{"formula": "Cu2CoSe4", "sg": "C2/m", "xc": "DFT-r2SCAN", "density of electronic states at ε_F [per eV per atom]": 0.44}
{"formula": "Ni2La3Ca2", "sg": "C2/m, No. 12", "xc": "DFT-r2SCAN", "ΔE_f [eV per atom]": -0.12}
{"formula": "Mg2K2SeS2", "sg": "C2/m, No. 12", "xc": "r2SCAN+rVV10", "K 3p electron count per atom (filled states)": 6.0, "occupied K 3p band center relative to the valence band maximum [eV]": -13.83, "Se 4p electron count per atom (filled states)": 5.5, "occupied Se 4p band center relative to the valence band maximum [eV]": -1.49, "S 3p electron count per atom (filled states)": 5.4, "occupied S 3p band center relative to the valence band maximum [eV]": -2.46}
{"formula": "C17H13FO4S", "sg": "P-1, No. 2", "xc": "r2SCAN+rVV10 shifted to the HSE06 gap", "principal refractive index at 589 nm (19° from a)": 1.61, "principal refractive index at 589 nm (33° from b)": 1.96, "index of refraction at 589 nm for light polarized 27° from the c-axis": 2.46}